First-principles data

At the DFT-r2SCAN level, diffusion of the pair of substitutional Cl and a vacancy on Ni sites along the Σ9 (221)[1-10] symmetric tilt grain boundary in CsCl-type NiAl (remark: not checked against measurements; the defect's lowest form includes an antisite, and might come apart) shows an energy of the defect at the boundary minus that of the same defect in bulk NiAl of -1.59 eV.
According to DFT-PBEsol, diffusion of the interstitial N along the coincidence interface of NiAl(110) with N-terminated wurtzite AlN(000-1) (8:11 lattice match, 12.4° rotation, strains of 3.7% and -2.7% in AlN) (remark: the same calculation in r2SCAN missed its lab check; an idealized interface) has an energy of the defect at the boundary minus that of the same defect in bulk NiAl of -2.01 eV.